Computed values

## tetragonal K2HI in P4/mmm
LDA results
remark: doubtful: the cell and its end members may not have kept one structure
ΔH_mix relative to KI (Fm-3m) and KH (Fm-3m): 138.1 meV/atom